- model SiOCH: methylated a-SiO2, 2.8 Si-CH3 nm⁻², 1.4 OH nm⁻², reaction O-H* + Ru(EtCp)2 → O-Ru(EtCp)* + EtCpH (Ru(EtCp)2 = bis(ethylcyclopentadienyl)ruthenium) at a full inhibitor layer of butyl(dimethylamino)dimethylsilane (bound by SiMe2(nBu)(NMe2) + H* → SiC6H15* + C2H7N; 0.7 per nm²), 1.45 nm² cell: ωB97M-V//r²SCAN+rVV10 (remark: not checked against measurements; one patch of a glass that a learned potential made; the slab may have a lower form) saddle-point energy relative to the isolated reactants 2.20 eV, energy barrier with respect to the adsorbed state 2.99 eV, change in transition-state energy on inhibition, inhibited minus uninhibited, most favourable site on each surface 0.76 eV, reaction energy before product desorption, relative to the separated reactants 1.27 eV, ΔE_r for non-interacting reactants going to non-interacting products 2.80 eV
- amorphous Si3N4 surface with 4.3 NH2 nm⁻² and 4.3 NH nm⁻², reaction N-H* + HfCl4 → N-HfCl3* + HCl at a full inhibitor layer of 1,2,4-triazole (bound by triazole + NH2* → C2H2N3* + NH3; 3.4 per nm²), less one molecule per cell,, 1.16 nm² cell: r²SCAN+rVV10 (remark: not checked against measurements; an unconfirmed saddle; its edge-sharing tetrahedra may be unusually reactive; one patch of a glass that a learned potential made; the slab has a lower form) saddle-point energy relative to the isolated reactants 0.33 eV, energy barrier with respect to the adsorbed state 2.40 eV, change in transition-state energy on inhibition, inhibited minus uninhibited, most favourable site on each surface 1.62 eV
- bare Ru(0001) surface, reaction Hf(NMe2)4 → C8H23HfN4* + H* (by C-H scission; Hf(NMe2)4 = tetrakis(dimethylamido)hafnium) at a full inhibitor layer of bis(dimethylamino)dimethylsilane (bound by SiMe2(NMe2)2 → SiC6H17N2* + ½ H2; 1.9 per nm²), less one molecule per cell,, 1.57 nm² cell: optB88-vdW//r²SCAN+rVV10 (remark: not checked against measurements; an unconfirmed saddle) saddle-point energy relative to the isolated reactants -0.40 eV, energy barrier with respect to the adsorbed state 0.95 eV, change in transition-state energy on inhibition, inhibited minus uninhibited, most favourable site on each surface 2.32 eV
- amorphous HfO2 with 6.7 OH per nm², reaction O-H* + HfCp2Me2 → O-Hf(C5H5)Me2* + CpH (HfCp2Me2 = bis(cyclopentadienyl)dimethylhafnium) at a full inhibitor layer of trimethoxy(propyl)silane (bound by Si(nPr)(OMe)3 + H* → SiC5H13O2* + CH4O; 2.5 per nm²), 1.19 nm² cell: HSE06-D3(BJ)//r²SCAN+rVV10 (remark: not checked against measurements; from a constrained structure, not a true saddle; one patch of a glass that a learned potential made; other bonds change too) saddle-point energy relative to the isolated reactants 3.20 eV, energy barrier with respect to the adsorbed state 3.93 eV, change in transition-state energy on inhibition, inhibited minus uninhibited, most favourable site on each surface 3.33 eV
- amorphous Al2O3 with 7.2 OH per nm², reaction O-H* + HfCl4 → O-HfCl3* + HCl at a full inhibitor layer of (dimethylamino)trimethylsilane (bound by SiMe3(NMe2) + H* → SiC3H9* + C2H7N; 2.7 per nm²), less one molecule per cell,, 1.11 nm² cell: optB88-vdW//r²SCAN+rVV10 (remark: not checked against measurements; one patch of a glass that a learned potential made; the slab has a lower form) saddle-point energy relative to the isolated reactants -1.00 eV, energy barrier with respect to the adsorbed state 0.89 eV, change in transition-state energy on inhibition, inhibited minus uninhibited, most favourable site on each surface 0.52 eV, reaction energy before product desorption, relative to the separated reactants -1.01 eV, ΔE_r for non-interacting reactants going to non-interacting products -1.02 eV
- bare W(110) surface, reaction Hf(NMe2)4 → Hf(NMe2)3* + NMe2* (Hf(NMe2)4 = tetrakis(dimethylamido)hafnium) at a full inhibitor layer of (diethylamino)trimethylsilane (bound by SiMe3(NEt2) → SiC7H18N* + ½ H2; 2.0 per nm²), 1.48 nm² cell: optB88-vdW//r²SCAN+rVV10 (remark: not checked against measurements; an unconfirmed saddle; other bonds change too; the inhibitors move aside, over an unknown barrier) saddle-point energy relative to the isolated reactants 1.24 eV, change in transition-state energy on inhibition, inhibited minus uninhibited, most favourable site on each surface 4.20 eV
- bare Cu(111), reaction HfI4 → HfI3* + I* at a full inhibitor layer of 3-hexyne (bound by hexyne → C6H9* + ½ H2; 2.7 per nm²), 1.48 nm² cell: rev-vdW-DF2//r²SCAN+rVV10 (remark: not checked against measurements; the inhibitors move aside, over an unknown barrier) saddle-point energy relative to the isolated reactants -0.80 eV, energy barrier with respect to the adsorbed state 0.24 eV, change in transition-state energy on inhibition, inhibited minus uninhibited, most favourable site on each surface 1.17 eV, reaction energy before product desorption, relative to the separated reactants -0.88 eV